DFT results

Crystal	Case	Functional	Remark	Result
amorphous In-Ga-Zn-O (In:Ga:Zn = 2:1:1)	Ga atom (neighbours O at 1.86, 1.87, 1.91, 1.92 and 2.18 Å; nearest metal Zn at 2.85 Å; 2.5 Å from the defect) at interstitial H (charge +1; as a hydroxyl; nearest metals Zn at 2.4 Å, Ga at 2.5 Å, In at 2.6 Å, In at 2.7 Å and In at 2.7 Å)	r2SCAN	such values missed their lab check; a learned potential made the glass	⁷¹Ga QCC (C_Q) -15.9 MHz; ηQ 0.34
a-Ga₂O₃	Ga atom (bonded to 5 O; to 4 O without the defect; 2.57 Å from the defect) at interstitial H (charge -1; as H on metal; nearest metals Ga at 1.6 Å, Ga at 2.5 Å, Ga at 2.6 Å, Ga at 2.8 Å and Ga at 3.7 Å)	r2SCAN	such values missed their lab check; a learned potential made the glass; usually not the lowest form at this charge; includes a lasting rearrangement of the glass	⁷¹Ga QCC (C_Q) 12.8 MHz; ηQ 0.19
amorphous InGaZnO4 of low density (5.24 g/cm³)	Ga atom (bonded to 4 O; 2.94 Å from the defect) at interstitial H (charge -1; as H on metal; nearest metals In at 1.8 Å, Zn at 2.7 Å, Zn at 2.7 Å, Ga at 2.9 Å and Ga at 3.3 Å)	HSE06 on r2SCAN geometries	such values missed their lab check; a learned potential made the glass; usually not the lowest form at this charge	⁷¹Ga QCC (C_Q) 20.2 MHz
non-crystalline In-Ga oxide of metal composition In:Ga = 1:1	Ga atom (bonded to 4 O; 3.69 Å from the defect) at an O vacancy holding one H (charge +1; as H on metal; the missing O was bonded to 3 In; nearest metals In at 2.0 Å, In at 2.1 Å, In at 2.5 Å, Ga at 3.2 Å and In at 3.5 Å)	LAK on r2SCAN geometries	such values missed their lab check; a learned potential made the glass	⁷¹Ga QCC (C_Q) 21.0 MHz
amorphous Ga-Zn oxide (Ga:Zn = 5:1)	Ga atom (bonded to 5 O at 1.84 to 2.18 Å), defect-free, quenched sample 2	LAK on r2SCAN geometries	such values missed their lab check; a learned potential made the glass; the sign means little, as η is near 1	⁷¹Ga QCC (C_Q) 15.7 MHz
amorphous In-Ga oxide (In:Ga = 2:1)	Ga atom (bonded to 5 O at 1.80 to 2.07 Å), defect-free, quenched sample 1	r2SCAN	such values missed their lab check; a learned potential made the glass	⁷¹Ga QCC (C_Q) -16.1 MHz; ηQ 0.26
amorphous In-Ga-Zn-O (In:Ga:Zn = 2:2:1)	Ga atom (bonded to 4 O at 1.83 to 1.92 Å), undefected host, quenched structure no. 8	LAK on r2SCAN geometries	such values missed their lab check; a learned potential made the glass	⁷¹Ga QCC (C_Q) -14.6 MHz
amorphous In-Ga-Zn-O (In:Ga:Zn = 1:3:2)	Ga atom (bonded to 4 O at 1.79 to 1.86 Å) (the higher in coupling of 2 such), undefected host, quenched structure no. 1	r2SCAN with semicore states	such values missed their lab check; a learned potential made the glass	⁷¹Ga QCC (C_Q) 18.3 MHz